An In atom (bonded to 6 O; to 5 O without the defect; 3.44 Å from the defect) at an O vacancy holding one H (charge +1; as H on metal; the missing O was bonded to 3 Ga; nearest metals Ga at 1.9 Å, Ga at 1.9 Å, Ga at 2.6 Å, In at 3.2 Å and Ga at 3.3 Å) in In-Ga-O in the amorphous phase (In:Ga at. ratio 1:2) was studied in r²SCAN (remark: not checked against measurements; a learned potential made the glass; without the cell's charged background, about 0.2 eV higher per unit of positive charge; with the core hole its sign may differ), where its In 1s binding energy shift without final-state effects, relative to the In average in the defect-free film equals -0.47 eV and its initial-state In 1s core-level shift (CLS) from the same atom's binding energy in the pristine structure equals -0.15 eV. An In atom (bonded to 6 O; 3.50 Å from the defect) at an O vacancy (charge 0; the missing O was bonded to 4 In; nearest metals In at 1.8 Å, In at 2.1 Å, In at 2.2 Å, In at 2.8 Å and In at 3.5 Å) in a-InGaZnO (In:Ga:Zn = 4:1:1) was studied in r²SCAN (remark: not checked against measurements; a learned potential made the glass; includes a lasting rearrangement of the glass; with the core hole its sign may differ), where its In 1s binding energy shift without final-state effects, relative to the In average in the defect-free film equals 0.33 eV and its initial-state In 1s core-level shift (CLS) from the same atom's binding energy in the pristine structure equals -0.02 eV. An In atom (bonded to 6 O; 3.05 Å from the defect) at an O vacancy (charge +2; the missing O was bonded to 4 Zn; nearest metals Zn at 1.7 Å, Zn at 2.4 Å, Zn at 2.7 Å, Zn at 2.9 Å and In at 3.1 Å) in In-Zn-O in the amorphous phase (In:Zn at. ratio 1:5) was studied in r²SCAN (remark: not checked against measurements; a learned potential made the glass; includes a lasting rearrangement of the glass; without the cell's charged background, about 0.2 eV higher per unit of positive charge; with the core hole its sign may differ), where its In 1s binding energy shift without final-state effects, relative to the In average in the defect-free film equals -0.08 eV and its initial-state In 1s core-level shift (CLS) from the same atom's binding energy in the pristine structure equals 0.16 eV. An In atom (neighbours O at 1.99, 2.05 and 2.19 Å; H at 1.76 Å; nearest metal In at 3.21 Å; 1.76 Å from the defect) at an O vacancy holding one H (charge +1; as H on metal; the missing O was bonded to 3 In and 1 Ga; nearest metals In at 2.5 Å, In at 2.5 Å, In at 2.7 Å, Ga at 2.7 Å and In at 3.0 Å) in In-Ga-O in the amorphous phase (In:Ga at. ratio 1:1) was studied in r²SCAN (remark: not checked against measurements; a learned potential made the glass; includes a lasting rearrangement of the glass; without the cell's charged background, about 0.2 eV higher per unit of positive charge; with the core hole its sign may differ), where its In 1s binding energy shift without final-state effects, relative to the In average in the defect-free film equals 0.55 eV and its initial-state In 1s core-level shift (CLS) from the same atom's binding energy in the pristine structure equals 0.50 eV. An In atom (with a share of the trapped electrons; neighbours O at 2.27, 2.29, 2.31 and 2.42 Å; nearest metal Ga at 2.85 Å; 1.67 Å from the defect) at an O vacancy holding one H (charge -1; as H on metal; the missing O was bonded to 1 In, 1 Ga and 1 Zn; nearest metals In at 1.7 Å, Ga at 1.8 Å, Ga at 2.7 Å, Ga at 3.1 Å and In at 3.7 Å) in amorphous In-Ga-Zn oxide (In:Ga:Zn = 3:2:1) was studied in r²SCAN (remark: not checked against measurements; a learned potential made the glass; metals trap two of the electrons, and in HSE06 such forms are almost never as stable as charge +1; includes a lasting rearrangement of the glass; without the cell's charged background, about 0.2 eV higher per unit of positive charge; with the core hole its sign may differ), where its In 1s binding energy shift without final-state effects, relative to the In average in the defect-free film equals 0.45 eV and its initial-state In 1s core-level shift (CLS) from the same atom's binding energy in the pristine structure equals 0.19 eV. An In atom (bonded to 5 O; 3.97 Å from the defect) at interstitial H (charge -1; as H on metal; nearest metals Zn at 1.6 Å, Zn at 1.7 Å, In at 3.0 Å, Zn at 3.0 Å and In at 3.1 Å) in In-Zn-O in the amorphous phase (In:Zn at. ratio 1:3) was studied in r²SCAN (remark: not checked against measurements; a learned potential made the glass; the structure isn't a minimum in HSE06; usually not the lowest form at this charge; without the cell's charged background, about 0.2 eV higher per unit of positive charge; with the core hole its sign may differ), where its In 1s binding energy shift without final-state effects, relative to the In average in the defect-free film equals -0.07 eV and its initial-state In 1s core-level shift (CLS) from the same atom's binding energy in the pristine structure equals -0.17 eV. Within r²SCAN, an In atom (bonded to 5 O; 2.29 Å from the defect) at an O vacancy (charge +2; the missing O was bonded to 3 In; nearest metals In at 2.3 Å, In at 2.6 Å, Ga at 2.9 Å, In at 3.3 Å and Ga at 3.4 Å) in In-Ga-O in the amorphous phase (In:Ga at. ratio 2:1) (remark: not checked against measurements; a learned potential made the glass; without the cell's charged background, about 0.2 eV higher per unit of positive charge; with the core hole its sign may differ) is found to have an In 1s binding energy shift without final-state effects, relative to the In average in the defect-free film of 0.26 eV and an initial-state In 1s core-level shift (CLS) from the same atom's binding energy in the pristine structure of 0.31 eV. An In atom (bonded to 6 O; 3.98 Å from the defect) at an O vacancy (charge +2; the missing O was bonded to 2 In, 1 Ga and 1 Zn; nearest metals In at 2.0 Å, Zn at 2.0 Å, In at 2.4 Å, Ga at 2.6 Å and Ga at 3.6 Å) in a-InGaZnO (In:Ga:Zn = 2:3:1) was studied in r²SCAN (remark: not checked against measurements; a learned potential made the glass; without the cell's charged background, about 0.2 eV higher per unit of positive charge; with the core hole its sign may differ), where its In 1s binding energy shift without final-state effects, relative to the In average in the defect-free film equals 0.07 eV and its initial-state In 1s core-level shift (CLS) from the same atom's binding energy in the pristine structure equals 0.29 eV. Within r²SCAN, an In atom (with a share of the trapped electrons; neighbours O at 2.10, 2.20, 2.25 and 2.63 Å; nearest metal In at 2.83 Å; 4.36 Å from the defect) at interstitial H (charge -1; as a hydroxyl; nearest metals Zn at 2.5 Å, Zn at 2.6 Å, In at 2.8 Å, Ga at 2.9 Å and Zn at 3.1 Å) in low-density a-InGaZnO₄ model with ρ = 5.24 g·cm⁻³ (remark: not checked against measurements; a learned potential made the glass; the structure isn't a minimum in HSE06; metals trap two of the electrons, and in HSE06 such forms are almost never as stable as charge +1; without the cell's charged background, about 0.2 eV higher per unit of positive charge; with the core hole its sign may differ) is found to have an In 1s binding energy shift without final-state effects, relative to the In average in the defect-free film of 0.46 eV and an initial-state In 1s core-level shift (CLS) from the same atom's binding energy in the pristine structure of 0.43 eV. Within r²SCAN, an In atom (bonded to 6 O; 2.62 Å from the defect) at two interstitial H from a split H2 (charge 0; as one H on metal and a hydroxyl; the metals nearest to either H are Zn at 1.7 Å, Zn at 2.0 Å, In at 2.5 Å, In at 2.6 Å and In at 2.6 Å) in amorphous In-Ga-Zn oxide (In:Ga:Zn = 5:1:3) (remark: not checked against measurements; a learned potential made the glass; with the core hole its sign may differ) is found to have an In 1s binding energy shift without final-state effects, relative to the In average in the defect-free film of -0.23 eV and an initial-state In 1s core-level shift (CLS) from the same atom's binding energy in the pristine structure of 0.00 eV. An In atom (bonded to 6 O; 3.67 Å from the defect) at an O vacancy (charge +2; the missing O was bonded to 2 In and 2 Zn; nearest metals Zn at 2.1 Å, In at 2.3 Å, Zn at 2.5 Å, In at 3.0 Å and In at 3.6 Å) in In-Zn-O in the amorphous phase (In:Zn at. ratio 1:1) was studied in r²SCAN (remark: not checked against measurements; a learned potential made the glass; includes a lasting rearrangement of the glass; without the cell's charged background, about 0.2 eV higher per unit of positive charge; with the core hole its sign may differ), where its In 1s binding energy shift without final-state effects, relative to the In average in the defect-free film equals 0.28 eV and its initial-state In 1s core-level shift (CLS) from the same atom's binding energy in the pristine structure equals -0.22 eV. Within r²SCAN, an In atom (bonded to 6 O; 3.99 Å from the defect) at an O vacancy holding one H (charge -1; as H on metal; the missing O was bonded to 3 In and 1 Zn; nearest metals In at 2.2 Å, In at 2.2 Å, Zn at 2.3 Å, In at 2.3 Å and In at 3.1 Å) in amorphous In-Zn oxide (In:Zn = 1:2) (remark: not checked against measurements; a learned potential made the glass; it may ionize in a larger cell; metals trap two of the electrons, and in HSE06 such forms are almost never as stable as charge +1; without the cell's charged background, about 0.2 eV higher per unit of positive charge; with the core hole its sign may differ) is found to have an In 1s binding energy shift without final-state effects, relative to the In average in the defect-free film of 0.12 eV and an initial-state In 1s core-level shift (CLS) from the same atom's binding energy in the pristine structure of 0.09 eV. Within r²SCAN, an In atom (bonded to 6 O; 2.64 Å from the defect) at interstitial H (charge +1; as a hydroxyl; nearest metals In at 2.5 Å, Ga at 2.5 Å, In at 2.6 Å, In at 2.7 Å and Zn at 2.8 Å) in a-InGaZnO (In:Ga:Zn = 3:1:2) (remark: not checked against measurements; a learned potential made the glass; without the cell's charged background, about 0.2 eV higher per unit of positive charge; with the core hole its sign may differ) is found to have an In 1s binding energy shift without final-state effects, relative to the In average in the defect-free film of 0.04 eV and an initial-state In 1s core-level shift (CLS) from the same atom's binding energy in the pristine structure of 0.03 eV. Within r²SCAN, an In atom (bonded to 6 O; to 5 O without the defect; 3.89 Å from the defect) at interstitial H (charge +1; as a hydroxyl; nearest metals Zn at 2.5 Å, Zn at 2.5 Å, Zn at 2.6 Å, In at 2.7 Å and In at 3.2 Å) in a-InGaZnO (In:Ga:Zn = 2:1:3) (remark: not checked against measurements; a learned potential made the glass; includes a lasting rearrangement of the glass; without the cell's charged background, about 0.2 eV higher per unit of positive charge; with the core hole its sign may differ) is found to have an In 1s binding energy shift without final-state effects, relative to the In average in the defect-free film of 0.33 eV and an initial-state In 1s core-level shift (CLS) from the same atom's binding energy in the pristine structure of 0.39 eV. Within r²SCAN, an In atom (neighbours O at 2.10, 2.20, 2.25, 2.27 and 2.42 Å; H at 1.80 Å; nearest metal In at 3.02 Å; 1.8 Å from the defect) at interstitial H (charge -1; as H on metal; nearest metals In at 1.8 Å, In at 1.9 Å, Zn at 2.9 Å, In at 3.0 Å and In at 3.2 Å) in In-Zn-O in the amorphous phase (In:Zn at. ratio 2:1) (remark: not checked against measurements; a learned potential made the glass; usually not the lowest form at this charge; without the cell's charged background, about 0.2 eV higher per unit of positive charge; with the core hole its sign may differ) is found to have an In 1s binding energy shift without final-state effects, relative to the In average in the defect-free film of 0.34 eV and an initial-state In 1s core-level shift (CLS) from the same atom's binding energy in the pristine structure of -0.02 eV. An In atom (bonded to 5 O; 2.24 Å from the defect) at an O vacancy (charge +2; the missing O was bonded to 1 In and 2 Zn; nearest metals In at 2.2 Å, Zn at 2.7 Å, Zn at 2.8 Å, Zn at 2.8 Å and Zn at 3.0 Å) in a-InGaZnO (In:Ga:Zn = 5:1:6) was studied in r²SCAN (remark: not checked against measurements; a learned potential made the glass; includes a lasting rearrangement of the glass; without the cell's charged background, about 0.2 eV higher per unit of positive charge; with the core hole its sign may differ), where its In 1s binding energy shift without final-state effects, relative to the In average in the defect-free film equals 0.01 eV and its initial-state In 1s core-level shift (CLS) from the same atom's binding energy in the pristine structure equals 0.12 eV.